DFT results

r2SCAN meta-GGA run on 4H-SiC (P63mc), interstitial Al, in the lowest form on its migration path (remark: a rival form or path lies close; not checked against measurements) finished: lowest principal value of the elastic dipole (positive if it expands the crystal) (charge +1, Fermi level at the valence band top) = 16.9 eV, middle principal value of the elastic dipole (positive if it expands the crystal) (charge +1, Fermi level at the valence band top) = 18.7 eV, highest principal value of the elastic dipole (positive if it expands the crystal) (charge +1, Fermi level at the valence band top) = 25.1 eV
DD-r2SCAN run on HfO2 (Pca21), F on O's site next to a vacancy of Hf, in its lowest form at each charge (remark: not checked against measurements) finished: lowest principal value of the elastic dipole (positive if it expands the crystal) (charge -3, Fermi level at the valence band top) = 4.5 eV, middle principal value of the elastic dipole (positive if it expands the crystal) (charge -3, Fermi level at the valence band top) = 13.5 eV, highest principal value of the elastic dipole (positive if it expands the crystal) (charge -3, Fermi level at the valence band top) = 15.2 eV